At the r2SCAN level, Ag₃Be₂CuSe₈Si₂ in #81 shows a ρ of 5.23 g/cm^3, a decomposition energy ΔE_d (compound minus competing phases) of 24 meV per atom and a cohesive energy of 3.58 eV per atom.
According to r2SCAN, Al₄Ti in #87 (no spin) has a ρ of 3.26 g/cm^3, a cohesive energy of 4.04 eV per atom and a Fermi-level density of states of 0.649 per eV per atom.
At the r2SCAN level, Ba₂H₃KO₄Ti₂ in #139 shows a ρ of 4.48 g/cm^3, a decomposition energy ΔE_d (compound minus competing phases) of 103 meV per atom, a cohesive energy of 4.73 eV per atom and a Fermi-level density of states of 0.17 per eV per atom.
At the r2SCAN level, Mo₂V₃W₆ in #12 shows a ρ of 14.45 g/cm^3, a decomposition energy ΔE_d (compound minus competing phases) of 14 meV per atom, a cohesive energy of 6.73 eV per atom and a Fermi-level density of states of 0.42 per eV per atom.